Compound, Case, Method, Remark, Result
AlI₂(a) → AlI(a) + I(a) on the Cu(111) facet, -, harmonic transition-state theory on optB88-vdW//rev-vdW-DF2, the same calculation in rev-vdW-DF2 missed its lab check on barriers; the saddle has no imaginary mode on a rigid slab, "log10 of the forward rate constant in s⁻¹ at 200 °C 12.5; log10 of the forward rate constant in s⁻¹ at 300 °C 12.4; log10 of the forward rate constant in s⁻¹ at 400 °C 12.4; log10 of the reverse rate coefficient in s⁻¹ per surface site at 300 °C, for unit coverages of the reacting species 11.6"
reaction HI* → H* + I* on Al-terminated θ-CuAl2(001) precovered with 10.9 F per nm², A = 1.46 nm², harmonic transition-state theory on RPBE//rev-vdW-DF2, "the surface itself rearranges; the layer rearranges into a lower form than its reference; the layer has a lower arrangement that the search missed; counts from the reactant's rearranged layer; the top may be too high, as its layer is in a higher form than the reactant's; the search may have missed a lower arrangement of the layer; may include a further rebuilding of the surface; only an estimate, as no saddle converged; the reactant is unbound in this method, so this means little", log10 of the forward rate constant in s⁻¹ at 200 °C 11.3; log10 of the forward rate constant in s⁻¹ at 300 °C 11.4; log10 of the forward rate constant in s⁻¹ at 400 °C 11.5
the reaction NH3* + F* → NH2* + HF* on Si-terminated CoSi2(111), -, harmonic transition-state theory on rev-vdW-DF2, this method missed its lab check on barriers; a lower minimum lies just before the saddle, "200 °C forward rate constant per site at unit coverages, log10(k/s⁻¹) 0.4; 300 °C forward rate constant per site at unit coverages, log10(k/s⁻¹) 2.6; 400 °C forward rate constant per site at unit coverages, log10(k/s⁻¹) 4.1"
reaction Ti(N(CH3)2)(Cp)* → Ti(Cp)* + N(CH3)2* on Si-terminated C54-TiSi2(111), -, harmonic transition-state theory on r2SCAN+rVV10//rev-vdW-DF2, the same calculation in rev-vdW-DF2 missed its lab check on barriers, "log10 of the forward rate constant in s⁻¹ at 200 °C 8.0; log10 of the forward rate constant in s⁻¹ at 300 °C 8.9; log10 of the forward rate constant in s⁻¹ at 400 °C 9.5; log10 of the reverse rate coefficient in s⁻¹ per surface site at 300 °C, for unit coverages of the reacting species 3.6"
reaction Ru(CH2CHCHCH2)(PhEt)* → Ru(CH2CHCCH2)(PhEt)* + H* on Ru(10-15), PhEt: ethylbenzene, harmonic transition-state theory on optB88-vdW//rev-vdW-DF2, the same calculation in rev-vdW-DF2 missed its lab check on barriers, "log10 of the forward rate constant in s⁻¹ at 200 °C 5.6; log10 of the forward rate constant in s⁻¹ at 300 °C 6.8; log10 of the forward rate constant in s⁻¹ at 400 °C 7.6; log10 of the reverse rate coefficient in s⁻¹ per surface site at 300 °C, for unit coverages of the reacting species -4.1; log10 of the reactive sticking coefficient at 300 °C 0.0"
reaction Ir(cyclo[CCH2CH2CHCHCH2CH2CH])(Cp)* → Ir(Cp)* + cyclo[CCH2CH2CHCHCH2CH2CH]* on Ir(211), -, harmonic transition-state theory on rev-vdW-DF2, "this method missed its lab check on barriers; the barrier may be far too high, as the path may not begin at the reactant's lowest pose", "log10 of the forward rate constant in s⁻¹ at 200 °C 3.3; log10 of the forward rate constant in s⁻¹ at 300 °C 5.1; log10 of the forward rate constant in s⁻¹ at 400 °C 6.4; log10 of the reverse rate coefficient in s⁻¹ per surface site at 300 °C, for unit coverages of the reacting species -2.4"
the reaction Ti(CH3)2(Cp)* → Ti(CH3)(Cp)* + CH3* on Al-terminated Al3Ti(110), -, harmonic transition-state theory on optB88-vdW//rev-vdW-DF2, the same calculation in rev-vdW-DF2 missed its lab check on barriers, "log10 of the forward rate constant in s⁻¹ at 200 °C 12.1; log10 of the forward rate constant in s⁻¹ at 300 °C 12.2; log10 of the forward rate constant in s⁻¹ at 400 °C 12.3; log10 of the reverse rate coefficient in s⁻¹ per surface site at 300 °C, for unit coverages of the reacting species 9.9"
"surface reaction CNH₂_ads → CNH_ads + H_ads on RhAl(110), Al/Rh termination", -, harmonic transition-state theory on optB88-vdW//rev-vdW-DF2, the same calculation in rev-vdW-DF2 missed its lab check on barriers; a much lower path may exist, "log10 of the forward rate constant in s⁻¹ at 200 °C 0.6; log10 of the forward rate constant in s⁻¹ at 300 °C 2.8; log10 of the forward rate constant in s⁻¹ at 400 °C 4.3; log10 of the reverse rate coefficient in s⁻¹ per surface site at 300 °C, for unit coverages of the reacting species -1.5"
Mo(acac)3 + O → Mo(CH₃C(O)CC(CH₃)O)(acac)2 + OH (reactants and products adsorbed on Mo(110)), acac: acetylacetonate, harmonic transition-state theory on optB88-vdW//rev-vdW-DF2, "the same calculation in rev-vdW-DF2 missed its lab check on barriers; the barrier may be too low, as DFT didn't follow the whole path", "200 °C forward rate constant per site at unit coverages, log10(k/s⁻¹) -5.2; 300 °C forward rate constant per site at unit coverages, log10(k/s⁻¹) -2.1; 400 °C forward rate constant per site at unit coverages, log10(k/s⁻¹) 0.1; log10 of the reverse rate coefficient in s⁻¹ per surface site at 300 °C, for unit coverages of the reacting species 4.9"
SiF* + H* → HF* + Si* on the silicon-terminated (112) surface of tetragonal WSi₂, -, harmonic transition-state theory on optB88-vdW//rev-vdW-DF2, the same calculation in rev-vdW-DF2 missed its lab check on barriers; the surface itself rearranges, "200 °C forward rate constant per site at unit coverages, log10(k/s⁻¹) -7.2; 300 °C forward rate constant per site at unit coverages, log10(k/s⁻¹) -3.6; 400 °C forward rate constant per site at unit coverages, log10(k/s⁻¹) -1.1"
the reaction Al(C2H5)2F* → Al(C2H5)2* + F* on Al/Co-terminated CoAl(110), -, harmonic transition-state theory on r2SCAN+rVV10//rev-vdW-DF2, the same calculation in rev-vdW-DF2 missed its lab check on barriers; the slab's lower magnetic state isn't used; further bonds break past the saddle, "log10 of the forward rate constant in s⁻¹ at 200 °C 7.2; log10 of the forward rate constant in s⁻¹ at 300 °C 8.3; log10 of the forward rate constant in s⁻¹ at 400 °C 9.1; log10 of the reverse rate coefficient in s⁻¹ per surface site at 300 °C, for unit coverages of the reacting species 12.1; log10 of the reactive sticking coefficient at 300 °C 0.0"
reaction SiH3N(CH3)2* → SiH2N(CH3)2* + H* on Co/Si-terminated CoSi(100) precovered with 1.3 iPr-amd per nm², "1.56 nm² cell, iPr-amd: N,N'-diisopropylacetamidinate", harmonic transition-state theory on RPBE//rev-vdW-DF2, "it may split as it lands; may be too fast, as any rise to the separated fragments isn't counted; the reactant is unbound in this method, so this means little", log10 of the forward rate constant in s⁻¹ at 200 °C 12.7; log10 of the forward rate constant in s⁻¹ at 300 °C 12.8; log10 of the forward rate constant in s⁻¹ at 400 °C 12.8
"surface reaction SiCl₂N(C(CH₃)(NCH₃))(CH₃)(ads) → Me-amd(ads) + SiCl₂(ads) on IrSi(011) (Si termination, b < a < c)", "Me-amd: N,N'-dimethylacetamidinate", harmonic transition-state theory on RPBE//rev-vdW-DF2, -, "log10 of the forward rate constant in s⁻¹ at 200 °C 1.5; log10 of the forward rate constant in s⁻¹ at 300 °C 3.3; log10 of the forward rate constant in s⁻¹ at 400 °C 4.5; log10 of the reverse rate coefficient in s⁻¹ per surface site at 300 °C, for unit coverages of the reacting species -1.4"
dissociation of adsorbed Ta(CH₃)Cl into adsorbed TaCl and CH₃ on the Al-terminated Al₃Ta(110) surface, -, harmonic transition-state theory on rev-vdW-DF2, this method missed its lab check on barriers; the saddle has no imaginary mode on a rigid slab, "log10 of the forward rate constant in s⁻¹ at 200 °C 4.2; log10 of the forward rate constant in s⁻¹ at 300 °C 5.6; log10 of the forward rate constant in s⁻¹ at 400 °C 6.7; log10 of the reverse rate coefficient in s⁻¹ per surface site at 300 °C, for unit coverages of the reacting species 8.5"
Rh(cyclo-C(CH₂)CHCHCHCH)* → Rh* + cyclo-C(CH₂)CHCHCHCH* on Rh(211), -, harmonic transition-state theory on rev-vdW-DF2, this method missed its lab check on barriers, "log10 of the forward rate constant in s⁻¹ at 200 °C 7.8; log10 of the forward rate constant in s⁻¹ at 300 °C 8.7; log10 of the forward rate constant in s⁻¹ at 400 °C 9.3; log10 of the reverse rate coefficient in s⁻¹ per surface site at 300 °C, for unit coverages of the reacting species 9.7"
the reaction SiClI3* → SiClI2* + I* on Si-terminated tetragonal MoSi2(112), -, harmonic transition-state theory on rev-vdW-DF2, this method missed its lab check on barriers; an adsorbate has partly split; the saddle is mainly another motion than the bond's breaking; further bonds break past the saddle, log10 of the forward rate constant in s⁻¹ at 200 °C 11.7; log10 of the forward rate constant in s⁻¹ at 300 °C 11.8; log10 of the forward rate constant in s⁻¹ at 400 °C 12.0